Calculations on the Ir-Zn-Al compound Ir2ZnAl [P4/mmm] with DFT-r2SCAN yield a density of states within about 0.4 eV of the Fermi level of 0.256 states/eV per atom, a shear modulus (Hill average) of 123.4 GPa, a Young's modulus (Hill average) of 316.4 GPa, an elastic constant C11 of 389.0 GPa, an elastic constant C12 of 168.8 GPa and an elastic constant C13 of 172.2 GPa.
With DFT-PBEsol, we obtain for Hf substituting for Sc in ScCu5Sn2 [P4/mmm] (1 in 4) a density of states within about 0.4 eV of the Fermi level of 0.309 states/eV per atom.